Crystal & Symmetry & System & Functional & Remark & Average electron effective mass [m_e] \\
\hline
Cs2NaAuCl6 & I4/mmm & - & PBE+D3 & - & 1.80 \\
GeC4Si3 & P3m1 & at 20 GPa & DFT-PBE & - & 0.48 \\
La2YLuO6 & Pm & -3.6% uniaxial strain along [010] & DFT-PBE & doubtful & 1.30 \\
Ta$_2$O$_5$ & Cmmm & ε_[100] = -3%, uniaxial & DFT-PBE & doubtful & 0.57 \\
WSSe & Cm & (100) plane strained biaxially by +0.8% & DFT (LDA) & doubtful & 0.50 \\
Cs$_2$ZnSeSO$_6$ & R$\bar{3}$m & (0001) plane strained biaxially by +0.5% & DFT-PBEsol & - & 0.55 \\
RbPb$_2$I$_5$ & I4/mcm & - & PBE+D3(BJ) & doubtful & 0.37 \\
K2TeBr6 & Fm-3m & at 2 GPa & DFT (LDA) & - & 0.26 \\
PbAl$_2$HfO$_6$ & R32 & - & DFT-PBEsol & - & 0.93 \\
Au$_2$PbS$_3$ & Cc & ε_[010] = +0.5%, uniaxial & DFT-PBE & - & 0.34 \\
GaVO$_4$ & Cmmm & - & DFT-PBEsol & - & 0.70 \\
As$_2$Te$_3$ & - & nanosheet & DFT-PBEsol & - & 1.23 \\